[DFT (r2SCAN)] S-doped GaN (P63mc, 2.78% of N sites substituted, 1.2×10²¹ cm⁻³), periodic array of neutral dopants, at the undoped r2SCAN lattice, no spin-orbit coupling (remark: the same calculation in HSE06 missed its lab check): E_F − E_V = 3.668 eV, increase in the optical gap ΔE_g,opt = 1.530 eV, optical effective mass of the conduction electrons = 0.467 mₑ, plasma energy E_p without background dielectric screening = 1.90 eV
[ωB97M-V//ωB97X-D3(BJ)] TiF2(OH) + F⁺ + 2e⁻ channel in the electron ionization of gas-phase TiF3(OH) (remark: not checked against measurements): reaction threshold energy from thermochemistry at 0 K = 23.02 eV
[r2SCAN-D4//ωB97X-D3(BJ)] intermediate of the gas-phase ligand exchange Ir(acac)(CO)2 + SiH2Cl2 → IrCl(CO)2 + SiH2ClOC(CH3)(CHC(CH3)(O)), singlet, with both the old and the new bonds; acac: acetylacetonate (remark: not checked against measurements): enthalpy relative to the separated reactants at 298 K = 86.4 kJ/mol
[HSE06 on r2SCAN geometries] amorphous InGaZnO_x (In/Ga/Zn molar ratio 2/1/1), O atom (bonded to 3 In and 1 Zn; 3.95 Å from the defect) at an O vacancy holding one H (charge +1; as H on metal; the missing O was bonded to 2 In and 1 Ga; nearest metals In at 2.1 Å, In at 2.4 Å, Zn at 2.6 Å, Ga at 2.7 Å and Zn at 3.1 Å) (remark: such values missed their lab check; a learned potential made the glass): ¹⁷O quadrupolar coupling constant C_Q = -2.68 MHz
[HSE06+D3(BJ)//r2SCAN+rVV10] a 4-atom Sb cluster on Si(111), with one H on each top Si atom, unreacted with the surface (remark: the same calculation in r2SCAN+rVV10 missed its lab check; the flat form isn't level): energy of the heaped or upright form less the flat-lying form = -1.65 eV
[r2SCAN+rVV10] alpha-Sb2Te3, hydrogen at an interstitial site: Bader charge on H for defect charge state q = +1 = -0.08 e, Bader charge on H for defect charge state q = -1 = -0.33 e
[ωB97M(2)//PBE0-D3(BJ)] gas-phase reaction SrCp2 + H2O → SrCp(OH) + CpH (remark: not checked against measurements): ΔH(298 K) of reaction = 68.7 kJ/mol
[scalar-relativistic LDA] pair of neutral S and Ta atoms in vacuum, lowest electronic state found, head-on collision, by centre-of-mass energy (remark: not checked against measurements): closest-approach distance at 1000 eV = 0.576 Å, closest-approach distance at 3000 eV = 0.4077 Å